Computed values

Calculations on the short-circuited W(110)/Pca2_1-HfO2(001)/W(110) heterostructure (8 cation planes thick, bcc W strained to fit the film, abrupt single-domain model, polarization counted from cubic fluorite, with 1/2 O added for each outermost cation at its top interface, polarized away from the top interface) with PBEsol with a finer k-mesh on r2SCAN+rVV10 geometries (remark: not checked against measurements; includes any change in the interface's reconstruction) yield an O insertion energy at the stoichiometric interface (μO from O2 at 0 K, no correction applied) of -3.91 eV per O added.